DFT results

compound; space group; theory; result
KThCu2P2; P-3m1; r2SCAN; "luminous transmittance of a 10 nm thick film 45 %; hyperbolic spectral bandwidth Δ(ħω) 0.35 eV; average interband ε₂ between 800 and 2500 nm 4.1"
Y4Ga2Ge5; P2/m; r2SCAN; "Y 4d partial density of states at the Fermi level per eV per Y atom 0.39; Ga 4s partial density of states at the Fermi level per eV per Ga atom 0.011; Ga 4p partial density of states at the Fermi level per eV per Ga atom 0.11; Ge 4s partial density of states at the Fermi level per eV per Ge atom 0.025; Ge 4p partial density of states at the Fermi level per eV per Ge atom 0.15"
SrPd4GaSn2; R-3m; r2SCAN; "Im ε_inter at ħω = 3 eV 7.3; Im ε_inter at ħω = 5 eV 5.3"
AuAsSe; P2_1/c; r²SCAN+rVV10; mean atomic volume 23.9 Å³/atom